CsPdO6Cl [P312]
functional: MN12-L
remark: doubtful
electron effective mass: 2.89 m_e

AgCa2GaSe4 [I-42m]
functional: HSE06
electron effective mass: 0.22 m_e

InGaSSe [C2/m]
functional: LDA
electron effective mass: 0.26 m_e

MgCd4SeTe4 [Imm2]
functional: r2SCAN+SOC
electron effective mass: 0.11 m_e

Ra2YAsO6 [Fm-3m]
functional: HSE06
remark: doubtful
electron effective mass: 0.40 m_e

MgHg2Te3 [I-4m2]
functional: r2SCAN
electron effective mass: 0.05 m_e

Hf3Pt2SSe9 [P3m1]
functional: r2SCAN+rVV10
electron effective mass: 0.49 m_e

GaAlB2N4 [Amm2]
functional: OFR2
electron effective mass: 0.47 m_e